Compound, Symmetry, Theory, Result
calcium lanthanum manganese oxide (CaLaMn2O6), "P21/m, No. 11", r²SCAN+U, principal component of the electric field gradient at the calcium site -3.01 ×10²¹ V/m²; electric field gradient asymmetry η at the calcium nucleus 0.35; absolute value of eQV_zz/h at the calcium nucleus 2.96 MHz; frequency of the uppermost Ca NQR line 0.628 MHz; principal component of the electric field gradient at the lanthanum site 5.10 ×10²¹ V/m²; electric field gradient asymmetry η at the lanthanum nucleus 0.64
FeSn2V3(PO4)6, "P1, No. 1", r²SCAN+U, principal component of the electric field gradient at the iron site 1.82 ×10²¹ V/m²; electric field gradient asymmetry η at the iron nucleus 0.26
La2AsTe, "R-3m, No. 166", r²SCAN+rVV10, principal component of the electric field gradient at the lanthanum site 0.32 ×10²¹ V/m²; electric field gradient asymmetry η at the lanthanum nucleus 0.00; absolute value of eQV_zz/h at the lanthanum nucleus 1.58 MHz; frequency of the uppermost La NQR line 0.340 MHz; principal component of the electric field gradient at the arsenic site 0.96 ×10²¹ V/m²; electric field gradient asymmetry η at the arsenic nucleus 0.00
TiCrGe, I4/mmm, r²SCAN, principal component of the electric field gradient at the titanium site -1.63 ×10²¹ V/m²; electric field gradient asymmetry η at the titanium nucleus 0.00; absolute value of eQV_zz/h at the titanium nucleus 9.74 MHz; frequency of the uppermost Ti NQR line 2.09 MHz; principal component of the electric field gradient at the chromium site -1.04 ×10²¹ V/m²; electric field gradient asymmetry η at the chromium nucleus 0.13
Nb-Mn-Rh compound Nb2MnRh9, "P4/mmm, No. 123", r²SCAN, principal component of the electric field gradient at the niobium site -0.64 ×10²¹ V/m²; electric field gradient asymmetry η at the niobium nucleus 0.00; absolute value of eQV_zz/h at the niobium nucleus 4.92 MHz; frequency of the uppermost Nb NQR line 0.821 MHz; principal component of the electric field gradient at the manganese site 0.30 ×10²¹ V/m²; electric field gradient asymmetry η at the manganese nucleus 0.00
KCoFe(PO4)2, "P21/c, No. 14", r²SCAN+U, principal component of the electric field gradient at the potassium site -0.88 ×10²¹ V/m²; electric field gradient asymmetry η at the potassium nucleus 0.76; absolute value of eQV_zz/h at the potassium nucleus 1.28 MHz; frequency of the uppermost K NQR line 0.698 MHz; principal component of the electric field gradient at the cobalt site 9.39 ×10²¹ V/m²; electric field gradient asymmetry η at the cobalt nucleus 0.31
scandium rhodium phosphide (Sc4Rh12P), "Im-3m, No. 229", r²SCAN, principal component of the electric field gradient at the scandium site 0.68 ×10²¹ V/m²; electric field gradient asymmetry η at the scandium nucleus 0.00; absolute value of eQV_zz/h at the scandium nucleus 3.62 MHz; frequency of the uppermost Sc NQR line 0.776 MHz; principal component of the electric field gradient at the phosphorus site 0.00 ×10²¹ V/m²
lanthanum rhodium arsenide (LaRh3As), "I4mm, No. 107", r²SCAN, principal component of the electric field gradient at the lanthanum site 1.40 ×10²¹ V/m²; electric field gradient asymmetry η at the lanthanum nucleus 0.00; absolute value of eQV_zz/h at the lanthanum nucleus 6.99 MHz; frequency of the uppermost La NQR line 1.50 MHz; principal component of the electric field gradient at the arsenic site -8.65 ×10²¹ V/m²; electric field gradient asymmetry η at the arsenic nucleus 0.00
niobium rhodium germanide (NbRh5Ge), "P4/mmm, No. 123", r²SCAN, principal component of the electric field gradient at the niobium site -2.18 ×10²¹ V/m²; electric field gradient asymmetry η at the niobium nucleus 0.00; absolute value of eQV_zz/h at the niobium nucleus 16.8 MHz; frequency of the uppermost Nb NQR line 2.81 MHz; principal component of the electric field gradient at the germanium site 2.40 ×10²¹ V/m²; electric field gradient asymmetry η at the germanium nucleus 0.00
C13H11ClO3S, "P-1, No. 2", r²SCAN+rVV10, principal component of the electric field gradient at the sulfur site 8.30 ×10²¹ V/m²; electric field gradient asymmetry η at the sulfur nucleus 0.13; absolute value of eQV_zz/h at the sulfur nucleus 13.9 MHz; frequency of the uppermost S NQR line 6.98 MHz; principal component of the electric field gradient at the chlorine site 35.8 ×10²¹ V/m²; electric field gradient asymmetry η at the chlorine nucleus 0.13
Fe-Co-Rh compound FeCoRh6, "P4/mmm, No. 123", r²SCAN, principal component of the electric field gradient at the iron site -0.61 ×10²¹ V/m²; electric field gradient asymmetry η at the iron nucleus 0.00; principal component of the electric field gradient at the cobalt site 0.99 ×10²¹ V/m²; electric field gradient asymmetry η at the cobalt nucleus 0.00; absolute value of eQV_zz/h at the cobalt nucleus 10.0 MHz; frequency of the uppermost Co NQR line 2.15 MHz
CsW3Br3Cl4, "P-31c, No. 163", r²SCAN+U+rVV10, principal component of the electric field gradient at the tungsten site -34.2 ×10²¹ V/m²; electric field gradient asymmetry η at the tungsten nucleus 0.09; principal component of the electric field gradient at the bromine site 20.8 ×10²¹ V/m²; electric field gradient asymmetry η at the bromine nucleus 0.22; absolute value of eQV_zz/h at the bromine nucleus 155 MHz; frequency of the uppermost Br NQR line 78.2 MHz
Rb3Na2UF9, P-3m1, r²SCAN+U, principal component of the electric field gradient at the sodium site -0.076 ×10²¹ V/m²; electric field gradient asymmetry η at the sodium nucleus 0.00; absolute value of eQV_zz/h at the sodium nucleus 0.192 MHz; frequency of the uppermost Na NQR line 0.096 MHz
Ni-Cu-Zn compound NiCu2Zn, "I-4m2, No. 119", r²SCAN, principal component of the electric field gradient at the nickel site 1.17 ×10²¹ V/m²; electric field gradient asymmetry η at the nickel nucleus 0.00; absolute value of eQV_zz/h at the nickel nucleus 4.58 MHz; frequency of the uppermost Ni NQR line 2.29 MHz; principal component of the electric field gradient at the zinc site -1.12 ×10²¹ V/m²; electric field gradient asymmetry η at the zinc nucleus 0.00
Tl2Ca4O6(CO3), "Imm2, No. 44", r²SCAN, principal component of the electric field gradient at the thallium site -39.6 ×10²¹ V/m²; electric field gradient asymmetry η at the thallium nucleus 0.12; principal component of the electric field gradient at the carbon site 3.71 ×10²¹ V/m²; electric field gradient asymmetry η at the carbon nucleus 0.07
Ni-Rh-Pt-Al compound NiRhPtAl, "I-4m2, No. 119", r²SCAN, principal component of the electric field gradient at the nickel site 5.80 ×10²¹ V/m²; electric field gradient asymmetry η at the nickel nucleus 0.00; absolute value of eQV_zz/h at the nickel nucleus 22.7 MHz; frequency of the uppermost Ni NQR line 11.4 MHz; principal component of the electric field gradient at the rhodium site 4.23 ×10²¹ V/m²; electric field gradient asymmetry η at the rhodium nucleus 0.00
Er2SiO5, P21/c, r²SCAN, principal component of the electric field gradient at the silicon site 2.98 ×10²¹ V/m²; electric field gradient asymmetry η at the silicon nucleus 0.83
Zr-V-Ru compound ZrV4Ru5, "P4/mmm, No. 123", r²SCAN, principal component of the electric field gradient at the zirconium site -8.77 ×10²¹ V/m²; electric field gradient asymmetry η at the zirconium nucleus 0.00; absolute value of eQV_zz/h at the zirconium nucleus 37.3 MHz; frequency of the uppermost Zr NQR line 11.2 MHz
cesium rubidium lutetium chloride (Cs2RbLuCl6), "Fm-3m, No. 225", r²SCAN+rVV10, principal component of the electric field gradient at the cesium site 0.00 ×10²¹ V/m²; principal component of the electric field gradient at the rubidium site 0.00 ×10²¹ V/m²; principal component of the electric field gradient at the lutetium site 0.00 ×10²¹ V/m²; principal component of the electric field gradient at the chlorine site 2.60 ×10²¹ V/m²; electric field gradient asymmetry η at the chlorine nucleus 0.00; absolute value of eQV_zz/h at the chlorine nucleus 5.13 MHz
rubidium niobium iodide (Rb2NbI6), "C2/m, No. 12", r²SCAN+rVV10, principal component of the electric field gradient at the rubidium site -1.10 ×10²¹ V/m²; electric field gradient asymmetry η at the rubidium nucleus 0.17; absolute value of eQV_zz/h at the rubidium nucleus 3.54 MHz; frequency of the uppermost Rb NQR line 1.78 MHz; principal component of the electric field gradient at the niobium site 10.8 ×10²¹ V/m²; electric field gradient asymmetry η at the niobium nucleus 0.09
Ba6TeSe3Cl2, "C2/m, No. 12", r²SCAN+rVV10, principal component of the electric field gradient at the tellurium site -4.46 ×10²¹ V/m²; electric field gradient asymmetry η at the tellurium nucleus 0.03; principal component of the electric field gradient at the chlorine site 0.20 ×10²¹ V/m²; electric field gradient asymmetry η at the chlorine nucleus 0.06; absolute value of eQV_zz/h at the chlorine nucleus 0.400 MHz; frequency of the uppermost Cl NQR line 0.200 MHz
Cs3Ca2MgCl9, P-3m1, r²SCAN+rVV10, principal component of the electric field gradient at the calcium site -0.079 ×10²¹ V/m²; electric field gradient asymmetry η at the calcium nucleus 0.00; absolute value of eQV_zz/h at the calcium nucleus 0.078 MHz; frequency of the uppermost Ca NQR line 0.017 MHz; principal component of the electric field gradient at the magnesium site 0.039 ×10²¹ V/m²; electric field gradient asymmetry η at the magnesium nucleus 0.00
sodium barium tantalum oxide (NaBa3TaO6), "R-3c, No. 167", r²SCAN, principal component of the electric field gradient at the sodium site -1.69 ×10²¹ V/m²; electric field gradient asymmetry η at the sodium nucleus 0.00; absolute value of eQV_zz/h at the sodium nucleus 4.25 MHz; frequency of the uppermost Na NQR line 2.12 MHz; principal component of the electric field gradient at the barium site -12.4 ×10²¹ V/m²; electric field gradient asymmetry η at the barium nucleus 0.59
strontium cerium titanium oxide (SrCe3Ti4O12), "Pm, No. 6", r²SCAN+U, principal component of the electric field gradient at the strontium site -4.98 ×10²¹ V/m²; electric field gradient asymmetry η at the strontium nucleus 0.77; absolute value of eQV_zz/h at the strontium nucleus 36.7 MHz; frequency of the uppermost Sr NQR line 5.81 MHz